{"formula": "Cu2K2SeS", "sg": "C2/m, No. 12", "xc": "HSE06", "average nearest-neighbor distance around Se (CN = 3) [Å]": 2.437, "average nearest-neighbor distance around S (CN = 3) [Å]": 2.303}
{"formula": "Ga2In2SeS2Te", "sg": "Cm, No. 8", "xc": "r2SCAN+D3(BJ)", "average nearest-neighbor distance around Se (CN = 3) [Å]": 2.582, "average nearest-neighbor distance around S (CN = 3) [Å]": 2.452}